Calculated properties

r²SCAN gives YAgPb in P-62m a states at Fermi level with spin-orbit coupling of 0.14 per eV per atom.
r²SCAN predicts that Pd$_3$AuAs$_8$ in R$\bar{3}$ has a states at Fermi level with spin-orbit coupling of 0.32 per eV per atom.
r²SCAN predicts that Ca$_2$Au$_5$Ga$_2$ in P4/mmm has a states at Fermi level with spin-orbit coupling of 0.31 per eV per atom.
r²SCAN gives SrMgIrGe$_2$ in I$\bar{4}$m2 a states at Fermi level with spin-orbit coupling of 0.66 per eV per atom.
r²SCAN predicts that Ni$_5$SnAs in P4/mmm has a states at Fermi level with spin-orbit coupling of 0.70 per eV per atom.
r²SCAN gives Ni2Rh2Ir5 in C2/m a states at Fermi level with spin-orbit coupling of 1.08 per eV per atom and a cohesive energy with spin-orbit coupling of 5.72 eV/atom.
r²SCAN+rVV10 predicts that La$_4$PdTe$_3$ in P2/c has a states at Fermi level with spin-orbit coupling of 0.58 per eV per atom.
r²SCAN gives La$_2$Co$_2$Sn in Cmmm a states at Fermi level with spin-orbit coupling of 0.61 per eV per atom.
r²SCAN predicts that HfCr$_6$P$_4$ in P$\bar{6}$m2 has a states at Fermi level with spin-orbit coupling of 0.43 per eV per atom and a cohesive energy with spin-orbit coupling of 4.24 eV/atom.
r²SCAN+rVV10 predicts that K$_3$CuAu$_2$Cl$_9$ in P$\bar{3}$m1 has a states at Fermi level with spin-orbit coupling of 0.17 per eV per atom.
r²SCAN+rVV10 gives Y$_4$BeI$_5$ in C2/m a states at Fermi level with spin-orbit coupling of 0.31 per eV per atom.
r²SCAN gives Sc12Pt6Bi in Im-3 a states at Fermi level with spin-orbit coupling of 0.53 per eV per atom.
r²SCAN+rVV10 gives BiSnSe$_3$ in P2$_1$/m a states at Fermi level with spin-orbit coupling of 0.32 per eV per atom.
r²SCAN+rVV10 gives Mg$_2$Al$_2$Po$_5$ in P$\bar{3}$m1 a states at Fermi level with spin-orbit coupling of 0.005 per eV per atom.
r²SCAN predicts that UNiGe in Pnma has a states at Fermi level with spin-orbit coupling of 0.72 per eV per atom.
r²SCAN predicts that IrGa in C2/m has a states at Fermi level with spin-orbit coupling of 0.23 per eV per atom.